According to r²SCAN+rVV10 shifted to the HSE06 gap, Na2TlGaBr4 in P2/m, monoclinic has an index of refraction along a at a wavelength of 589 nm of 2.06, a refractive index n along [010] at λ = 589 nm of 2.06 and a refractive index along c* at a wavelength of 589 nm of 2.14.

According to r²SCAN+rVV10 shifted to the HSE06 gap, NbBrCl3 in C2/m, monoclinic has a n(589 nm) for E ⊥ bc of 2.18, a refractive index at 589 nm for light polarized along c of 2.50 and a refractive index n along [010] at λ = 589 nm of 2.67.

At the r²SCAN+U+rVV10 shifted to the HSE06 gap level, Mn3TeO8 in C2/m, monoclinic shows an index of refraction at 589 nm for light polarized 33° from the c-axis of 2.45, a refractive index at 589 nm in a direction 30° from the a axis of 2.46 and a n(589 nm) at 29° from the b axis of 2.83.

At the r²SCAN shifted to the HSE06 gap level, LaScMoO6 in P312, trigonal shows an ordinary refractive index at 589 nm of 2.29 and a refractive index at 589 nm for light polarized along c of 2.23.

At the r²SCAN shifted to the HSE06 gap level, Li3NpS4 in P2/c, monoclinic shows an index of refraction at 589 nm for light polarized 3° from the c-axis of 1.97, a refractive index n along [010] at λ = 589 nm of 3.30 and a refractive index at 589 nm nearly normal to the bc plane of 3.28.

At the r²SCAN shifted to the HSE06 gap level, Li4Am(BO3)2 in P4_2/mnm, tetragonal shows an ordinary refractive index at 589 nm of 1.81 and a refractive index at 589 nm for light polarized along c of 0.49.

According to r²SCAN+rVV10 shifted to the HSE06 gap, NaFeCl14 in P1, triclinic has a refractive index at 589 nm in a direction 40° from the a axis of 2.38, an index of refraction at 589 nm for light polarized 35° from the c-axis of 2.46 and a refractive index at 589 nm in a direction 53° from the a axis of 2.93.

According to r²SCAN+rVV10 shifted to the HSE06 gap, C6H24B2CrN2 in C2/c, monoclinic has an index of refraction at 589 nm for light polarized 38° from the c-axis of 1.59, a refractive index n along [010] at λ = 589 nm of 1.61 and a refractive index at 589 nm in a direction 12° from the a axis of 1.61.